DFT results

We ran RPBE on O solute occupying an interstice in the Σ9 (114)/[1-10] symmetric tilt GB of bcc Mo (1 O atom per 0.21 nm² of GB, loaded normal to the GB at 0 K, lateral dimensions fixed, 36-site bicrystal, minimum width 4.5 Å, GB spacing 14 Å, strain relative to the clean bicrystal length, tension positive) and found that its normal stress (at 0% strain) is -6.7 GPa, its normal stress (at 3% strain) is 4.1 GPa, its normal stress (at 6% strain) is 12.9 GPa, its normal stress (at 9% strain) is 16.2 GPa, its normal stress (at 12% strain) is 18.6 GPa and its normal stress (at 13.5% strain) is 19.9 GPa.